K2Au2SnS4 [P-1]
functional: r2SCAN+rVV10
gap slope with pressure: -17.8 meV/GPa
calculated gap slope with log volume: 0.40 eV
calculated least direct gap slope with log volume: 0.48 eV
hydrostatic bulk modulus: 22.8 GPa

beta-copper tetraborate
functional: DFT (r2SCAN)
field gradient Vzz (Cu): -15.6 ×10²¹ V/m²
field gradient's asymmetry (Cu): 0.04
quadrupole coupling size (Cu): 83.2 MHz
highest NQR line (Cu): 41.6 MHz

C₂₂H₃₀MgN₄O₁₂ [P1̄]
functional: r2SCAN+rVV10
electron mass (at 6° from c): 10 m_e
electron mass (at 11° from the normal to the bc plane): 23 m_e
electron mass (at 8° from the normal to the ac plane): 35 m_e

In₂Sn₉Sr₃ [Immm]
functional: DFT (r2SCAN)
electrons per atom (filled shells, Sn 5p): 2.7
band centre from the Fermi level (filled shells, Sn 5p): -2.99 eV

BiBr₆TlV [P3̄1c]
functional: r2SCAN+U+rVV10
hole mass (in the ab plane): 13 m_e
hole mass (along c): 5.4 m_e

AlCaO₅Ta [P2₁/c]
functional: r2SCAN shifted to the HSE06 gap
refractive index at long wavelengths: 1.87
electronic permittivity: 3.51
refractive index at 589 nm: 1.91
birefringence at long wavelengths: 0.013
birefringence at 589 nm: 0.019
Abbe number: 39

SrIrO4 [Cmc21], 193Ir Mössbauer spectrum
functional: DFT (r2SCAN)
isomer shift against Ir metal (Ir): 0.59 mm/s

NTa₃Zn₃ [Fd3̄m]
functional: DFT (r2SCAN)
interband ε2 (0.5 eV): 64
interband ε2 (0.75 eV): 40
interband ε2 (1 eV): 37
interband ε2 (1.25 eV): 29
interband ε2 (1.5 eV): 27
interband ε2 (2 eV): 17

F₆GeNi [P3̄1c]
functional: r2SCAN+U
Neel temperature: 2.1 K
mean field temperature: 3.3 K
Curie Weiss temperature: -4.5 K
magnon bandwidth: 1.0 meV
fastest magnon speed: 0.68 km/s
slowest magnon speed: 0.19 km/s

Ag₃Br₂Cl₆Tl [C2/m]
functional: r2SCAN+rVV10
states at Fermi level with spin-orbit coupling: 0.15 per eV per atom

Sc6CoP2 [P-62m]
functional: DFT (r2SCAN)
remark: metallic, and in good metals electrons carry most of the heat
bulk over shear modulus: 1.78
longitudinal sound speed: 6.44 km/s
transverse sound speed: 3.65 km/s
mean sound speed: 4.06 km/s
Debye temperature: 454 K
minimum lattice thermal conductivity: 1.1 W/(m K)

MnRh₃Ti₂ [Cmmm]
functional: DFT (r2SCAN)
site moments (Ti): -0.08 μB
site moments (Mn): 3.95 μB

Sc3Cu2Zn4 [C2/m]
functional: DFT (r2SCAN)
nearest neighbours (Zn–Zn): 2.46 Å
nearest neighbours (Cu–Zn): 2.47 Å
nearest neighbours (Sc–Zn): 2.81 Å
nearest neighbours (Sc–Cu): 2.82 Å

InIr₂RhSn₂Y₃ [Amm2]
functional: DFT (r2SCAN)
elastic constant (C44): 36.3 GPa
elastic constant (C55): 60.5 GPa
elastic constant (C66): 59.8 GPa

CaIrP [Pmc21]
functional: DFT (r2SCAN)
colour CIELAB (L*): 69
colour CIELAB (a*): 1
colour CIELAB (b*): -8
colour CIELAB (C*): 8

Mg8RuIr2 [Immm]
functional: DFT (r2SCAN)
elastic constant (C44): 45.8 GPa
elastic constant (C55): 46.1 GPa
elastic constant (C66): 47.6 GPa

CaSn₆Sr [R3̄m]
functional: DFT (r2SCAN)
states at the Fermi level per eV per atom of its element (Sr 4d): 0.32
states at the Fermi level per eV per atom of its element (Ca 3d): 0.24
states at the Fermi level per eV per atom of its element (Sn 5s): 0.057
states at the Fermi level per eV per atom of its element (Sn 5p): 0.37

CsLiPbCl4 [P21/m]
functional: r2SCAN+rVV10
hole mass (along b): 1.7 m_e
hole mass (at 11° from the normal to the ab plane): 3.4 m_e
hole mass (at 11° from a): 6.0 m_e

TlMnScSe3 [Cmcm]
functional: r2SCAN+rVV10
electron mass (along c): 1.3 m_e
electron mass (along a): 2.2 m_e
electron mass (along b): 5.1 m_e

AuSr₃ [Pnma]
functional: DFT (r2SCAN)
electrons per atom (filled shells, Au 5d): 9.9
band centre from the Fermi level (filled shells, Au 5d): -4.71 eV

CsF₆LaTl₂ [R3]
functional: DFT (r2SCAN)
energy above hull: 90 meV/atom
cohesive energy: 4.46 eV/atom
density: 5.66 g/cm³
formation energy with spin-orbit coupling: -3.017 eV/atom

AlAu₄Ca₂Zn₃ [P4̄m2]
functional: DFT (r2SCAN)
plasma frequency: 5.05 eV
rms Fermi velocity: 6.79 ×10⁵ m/s
resistivity times mean free path: 13.9 ×10⁻¹⁶ Ω m²
lowest plasma frequency: 3.91 eV
highest plasma frequency: 5.53 eV
resistivity times mean free path along best axis: 11.4 ×10⁻¹⁶ Ω m²

Ti3NiC [Cmcm]
functional: DFT (r2SCAN)
states at the Fermi level per eV per atom of its element (Ti 3d): 0.78
states at the Fermi level per eV per atom of its element (Ni 3d): 0.49
states at the Fermi level per eV per atom of its element (C 2p): 0.063

CaCu6As4 [I4/mmm]
functional: DFT (r2SCAN)
plasma frequency: 4.36 eV
rms Fermi velocity: 6.26 ×10⁵ m/s
resistivity times mean free path: 16.6 ×10⁻¹⁶ Ω m²
lowest plasma frequency: 3.97 eV
highest plasma frequency: 4.55 eV
resistivity times mean free path along best axis: 15.8 ×10⁻¹⁶ Ω m²